Computed values

We ran PBE+D3(BJ) on WMo₂ReS₈ [P3m1, No. 156] (+2.4% isotropic strain within the (0001) plane) and found that its largest spin moment on one atom is 0.431 μB, its energy relative to the unstrained cell is 11.28 meV/atom and its mean in-plane stress, positive in tension is 4.729 GPa.